First-principles data

* FePt2Hg in P4/mmm: PET-OMat-S (machine-learned potential) ΔHf -0.1 eV per atom
* Ga5AlPSb5 in P3m1: r²SCAN (remark: without LO-TO splitting) top zone-centre optical mode 344 1/cm